formula	symmetry	system	theory	remark	Fermi-contact hyperfine coupling a for silicon-29 [MHz]	A_dip(²⁹Si) (A∥ = A_iso + 2A_dip) [MHz]
diamond cubic silicon	-	point defect C_i, charge -1, spin 1/2, about Cs symmetry, nucleus: Si with 1 C at 1.81 Å and 3 Si at 2.32 to 2.44 Å, 2.71 Å from the atom with the most spin	DD-PBE0 on HSE06 geometries	the isotropic part lacks core polarization	-42.9	-0.63
4H-silicon carbide	-	point defect H_i, 4H polytype, charge 0, spin 1/2, about C3v symmetry, nucleus: Si with 4 C at 1.88 to 1.89 Å, 3.95 Å from the atom with the most spin, mean of 3 alike	r2SCAN on HSE06 geometries	this charge is never the stable one; the isotropic part lacks core polarization	-32.1	-3.51
α-quartz SiO2	P3221	Ga on Si's site, charge +1, spin 1, about C1 symmetry, nucleus: Si with 4 O at 1.58 to 1.69 Å, 1.69 Å from the atom with the most spin, the higher in isotropic coupling's size of 2 such	PBEsol on HSE06 geometries	HSE06, which gave the structure, may spread the hole too far; the isotropic part lacks core polarization	11.5	-0.23
beta-Si3N4	P63/m	P on Si's site next to a vacancy of N, charge -1, spin 1/2, on the N site with 3 Si at a mean 1.74 Å, about C1 symmetry, nucleus: Si with 4 N at 1.73 to 1.74 Å, 5.03 Å from the atom with the most spin	r2SCAN on HSE06 geometries	this charge is never the stable one; the isotropic part lacks core polarization	-51.4	-2.58